Calculated properties

Within DFT-PBEsol, the (10-10) surface of YScPd (P-62m) (6.1 Å film) is found to have a γ_surf of 1.35 J/m².